Calculated properties

[PBEsol+U] DyPtPb (space group F-43m, #216) (remark: not the ground state; doubtful: the cells may be in different spin or electronic states, so their differences needn't come from the stated change): atomic volume = 25.4 Å³ per atom
[PET-OMat-S (machine-learned potential)] AgSbSe (space group Pnma, #62): lowest ω_opt(Γ) (< 0 if imaginary) = 14.14 cm-1